{"formula": "BaNiO2", "sg": "Cmcm, no. 63", "xc": "r2SCAN+U+SOC", "undoped conductivity over relaxation time (a, 900 K) [×10¹⁸ per Ω m s]": 0.00018, "undoped conductivity over relaxation time (b, 900 K) [×10¹⁸ per Ω m s]": 8.5e-05, "undoped conductivity over relaxation time (c, 900 K) [×10¹⁸ per Ω m s]": 0.00077}
{"formula": "ordered AgGa0.5Al0.5O2", "sg": "P-3m1, no. 164", "xc": "r2SCAN+SOC", "undoped conductivity over relaxation time (a, 900 K) [×10¹⁸ per Ω m s]": 0.0015, "undoped conductivity over relaxation time (c, 900 K) [×10¹⁸ per Ω m s]": 0.0028}